Task: estimate the LAK on r2SCAN geometries result for an O atom (bonded to 2 In and 2 Zn; to 3 In and 1 Zn without the defect; 2.26 Å from the defect) at an O vacancy holding one H (charge +1; as H on metal; the missing O was bonded to 1 In and 3 Zn; nearest metals Zn at 1.9 Å, Zn at 2.3 Å, In at 2.6 Å, Zn at 2.9 Å and Ga at 3.2 Å) in a-InGaZnO$_{4}$ cooled at a rate of 270 × 10¹² K/s (remark: such values missed their lab check; a learned potential made the glass; includes a lasting rearrangement of the glass).
Answer: ¹⁷O QCC (C_Q) 2.56 MHz